First-principles data

According to RPBE//rev-vdW-DF2, the surface reaction IrF$_6$(ads) + B(ads) → IrF$_5$(ads) + BF(ads) on Ir(111) bearing 21.3 preadsorbed B per nm² (simulation cell of 1.03 nm² in the surface plane) (remark: the surface itself rearranges; an adsorbed state may be short-lived; the search may have missed a lower arrangement of the layer; the barrier may be too low, as DFT didn't follow the whole path; only an estimate, as no saddle converged) has a reaction barrier referenced to the separately adsorbed reactants of 1.70 eV.
At the optB88-vdW//rev-vdW-DF2 level, the reaction CoCl2* + Si* → CoCl* + SiCl* on Co/Si-terminated CoSi(100) precovered with 13.7 Si per nm² (1.17 nm² cell) (remark: the same calculation in rev-vdW-DF2 missed its lab check on clean surfaces' barriers; it may split as it lands; the surface itself rearranges; the barrier may be too high, as the path starts above the reactants' lowest state; a lower path, on which other bonds change too, may exist; the path may rise further; the barrier may be too low, as DFT didn't follow the whole path; only an estimate, as no saddle converged) shows a reaction barrier referenced to the separately adsorbed reactants of 1.15 eV.
At the rev-vdW-DF2 level, the reaction Ni(CH2CHCH2)(Cp)* + H* → Ni(CH2CHCH2)* + CpH* on Ni/Si-terminated NiSi(010) (axes b < a < c) (remark: this method missed its lab check; the saddle is only one stage's, and another may be higher; DFT didn't follow the whole path) shows a reaction barrier referenced to the separately adsorbed reactants of 1.06 eV.
At the r²SCAN+rVV10//rev-vdW-DF2 level, the reaction Cu(Cp)* + H* → Cu* + CpH* on Al/Cu-terminated η2-CuAl(001) (axes b < c < a) (remark: the same calculation in rev-vdW-DF2 missed its lab check; the saddle is only one stage's, and another may be higher; DFT didn't follow the whole path) shows a reaction barrier referenced to the separately adsorbed reactants of 1.34 eV.
At the optB88-vdW//rev-vdW-DF2 level, TiF$_4$* + SiH$_3$* → TiF$_3$* + SiH$_3$F* on Si/Ti-terminated C54-phase TiSi$_2$(131), indexed in the a < b < c setting (remark: the same calculation in rev-vdW-DF2 missed its lab check) shows a reaction barrier referenced to the separately adsorbed reactants of 1.04 eV.
According to optB88-vdW//rev-vdW-DF2, the reaction Ru(EtCp)(dmpd)* + O* → Ru(EtCp)* + CH3C(CH2)CHC(CH3)CH2O* on Ru(0001) precovered with 7.5 O per nm² (1.59 nm² cell, dmpd: 2,4-dimethylpentadienyl) (remark: the same calculation in rev-vdW-DF2 missed its lab check on clean surfaces' barriers; the barrier may be too low, as DFT didn't follow the whole path; the path may rise further; only an estimate, as no saddle converged) has a reaction barrier referenced to the separately adsorbed reactants of 3.12 eV.
According to rev-vdW-DF2, the reaction Al(CH3CH(CH2)CH3)* + H* → Al* + CH3CH(CH3)CH3* on Al/Cu-terminated θ-CuAl2(101) (remark: this method missed its lab check) has a reaction barrier referenced to the separately adsorbed reactants of 1.55 eV.
At the optB88-vdW//rev-vdW-DF2 level, the reaction Pt(CH3)2(cod)* + H* → Pt(CH3)(cod)* + CH4* on Pt(111) (cod: 1,5-cyclooctadiene) (remark: the same calculation in rev-vdW-DF2 missed its lab check) shows a reaction barrier referenced to the separately adsorbed reactants of 0.82 eV.
According to optB88-vdW//rev-vdW-DF2, the surface reaction CHCHCCHO* + O* ⟶ CHCHCCO* + OH* on the Rh(100) slab (remark: the same calculation in rev-vdW-DF2 missed its lab check) has a reaction barrier referenced to the separately adsorbed reactants of 1.58 eV.
According to optB88-vdW//rev-vdW-DF2, the surface reaction SiH$_4$(ads) + F(ads) → SiH$_3$(ads) + HF(ads) on Mo(321) bearing 10.8 preadsorbed F per nm² (simulation cell of 1.11 nm² in the surface plane) (remark: the same calculation in rev-vdW-DF2 missed its lab check on clean surfaces' barriers; the layer rearranges into a higher form than its reference, and a lower one may exist; an adsorbed state may be short-lived; it may split as it lands) has a reaction barrier referenced to the separately adsorbed reactants of 1.42 eV.
At the r²SCAN+rVV10//rev-vdW-DF2 level, the elementary step H$_2$* + Cl* -> HCl* + H* on the Si-terminated HfSi(210) surface (axes b < c < a) (remark: the same calculation in rev-vdW-DF2 missed its lab check; freeing the products takes more than this barrier; a reactant or product has no intact minimum) shows a reaction barrier referenced to the separately adsorbed reactants of 1.54 eV.
According to optB88-vdW//rev-vdW-DF2, the reaction TaCp(CO)4* + H* → Ta(CO)4* + CpH* on N-terminated ε-TaN(10-11) (remark: the same calculation in rev-vdW-DF2 missed its lab check; only an estimate, as no saddle converged) has a reaction barrier referenced to the separately adsorbed reactants of 0.80 eV.
According to optB88-vdW//rev-vdW-DF2, the reaction Al(N(CH3)2)3* + Ni(tmeda)Cl2* → Al(N(CH3)2)3Cl* + Ni(tmeda)Cl* on Al-terminated NiAl(100) (tmeda: tetramethylethylenediamine) (remark: the same calculation in rev-vdW-DF2 missed its lab check; a much lower path may exist) has a reaction barrier referenced to the separately adsorbed reactants of 2.17 eV.